{"formula": "trigonal Mg₃TiZn₈", "sg": "P3m1, #156", "xc": "r2SCAN", "density of states at the Fermi energy [per eV per atom]": 0.35}
{"formula": "orthorhombic Ce₂HfVN₅", "sg": "Cmc2₁, #36", "xc": "r2SCAN", "V 3d electron count per atom (filled states)": 3.2, "occupied V 3d band center relative to the Fermi level [eV]": -3.81, "N 2p electron count per atom (filled states)": 4.0, "occupied N 2p band center relative to the Fermi level [eV]": -3.66}
{"formula": "hexagonal Hf₃CoNi₂Al₃", "sg": "P6̄2m, #189", "xc": "r2SCAN", "average Bader charge of Hf [e]": 1.52, "average Bader charge of Co [e]": -3.33, "average Bader charge of Ni [e]": -2.40, "average Bader charge of Al [e]": 1.20}
{"formula": "tetragonal Mn₃Au₅", "sg": "P4/mmm, #123", "xc": "r2SCAN", "formation energy per atom [eV/atom]": -0.31}
{"formula": "SrZnOTe", "sg": "P212121", "xc": "r2SCAN", "Vzz(Te) [×10²¹ V/m²]": 19.5, "η of the EFG at Te": 0.91}
{"formula": "orthorhombic Rb₂CuCoF₆", "sg": "Cmmm, #65", "xc": "r2SCAN+U", "electron density-of-states effective mass [m_0]": 9.8, "CB effective density of states at 300 K [cm^-3]": 7.7e+20, "energy separation to the next conduction band of the same spin [eV]": 2.50, "hole effective mass mp* [m_0]": 7.3, "effective hole mass for density of states calculations [m_0]": 8.7, "hole effective density of states (Nv) at 300 K [cm^-3]": 6.4e+20}
{"formula": "hexagonal BaY₄Si₃O₁₃", "sg": "P6₃, #173", "xc": "r2SCAN", "convex hull distance ΔE_hull [meV/atom]": 23, "cohesion energy [eV/atom]": 6.84, "density ρ [g/cm^3]": 4.85}
{"formula": "tetragonal Ta₃Pt₄", "sg": "I4/mmm, #139", "xc": "r2SCAN", "mean interband ε″ (800–2500 nm)": 26}
{"formula": "rhombohedral LiPuS₂", "sg": "R3̄m, #166", "xc": "r2SCAN", "Pu spin moment magnitude (with SOC) [μB]": 4.54, "net spin moment with SOC [μB per formula unit]": 4.85}
{"formula": "tetragonal Zr₄NbAl₃", "sg": "I4/mcm, #140", "xc": "r2SCAN", "total magnetic moment per atom [μ_B/atom]": 0.00}
{"formula": "monoclinic NaTlMg₂Cl₈", "sg": "P2/m, #10", "xc": "r2SCAN", "calculated Eg (direct) [eV]": 2.22, "calculated energy gap including spin-orbit interaction [eV]": 2.14}
{"formula": "tetragonal Ti₂VCuN", "sg": "P4/mmm, #123", "xc": "r2SCAN", "ħω_p (intraband, unscreened) [eV]": 2.80, "lowest plasmon energy ħω_pl [eV]": 14.39, "solar absorptance at zero transmittance [%]": 45, "daylight transmittance of a 10 nm film [%]": 19, "width of the hyperbolic region [eV]": 0.00, "mean interband ε″ (800–2500 nm)": 29}
{"formula": "Pd2P", "sg": "Fm-3m", "xc": "r2SCAN", "cell volume per atom [Å3/atom]": 15.3}
{"formula": "monoclinic Cs₂HoYSe₄", "sg": "P2/m, #10", "xc": "r2SCAN+rVV10", "Vzz(Y) [×10²¹ V/m²]": 1.51, "η of the EFG at Y": 0.08}
{"formula": "monoclinic Mg₈CoSn₂", "sg": "C2/m, #12", "xc": "r2SCAN", "density of states at the Fermi energy [per eV per atom]": 0.39}
{"formula": "orthorhombic Nb₂Ru₅Ge", "sg": "Pbam, #55", "xc": "r2SCAN", "optical reflectivity R at 450 nm [%]": 62, "optical reflectivity R at 550 nm [%]": 59, "optical reflectivity R at 633 nm [%]": 56, "optical reflectivity R at 650 nm [%]": 56}